La4PdAg3 (Pmm2, orthorhombic), -0.75% biaxial strain parallel to (001) / r2SCAN / density of states within about 0.2 eV of the Fermi level: 0.883 states/eV per atom / energy relative to the unstrained cell: 0.400 meV/atom / mean in-plane stress, positive in tension: -0.273 GPa
Rb2VCl2Br4 (I4/mmm, tetragonal), parallel spin alignment / LDA / volume: 26.9 Å³ per atom